Calculated properties

Crystal	Case	Functional	Remark	net Sc deposition per ALD cycle at 100 °C [atoms/nm²]
thermal ALD sequence ScBr3 → SiCl4 → H2 for ScSi on ScSi(010) with mixed Sc/Si termination, axes c < a < b	doses: 10 Pa for 2 s then 100 Pa for 10 s then 100 Pa for 10 s, with 5 s purges	a mean-field microkinetic model on RPBE//rev-vdW-DF2 (worse than guessing on published processes)	this model missed its lab check; the model has no silicide that is richer in Si; saturation is unsure, as dense layers rebuild the surface; no growth of ScSi, with solid ScCl3 favoured; that may be false, as this functional puts deposition too far uphill	0.00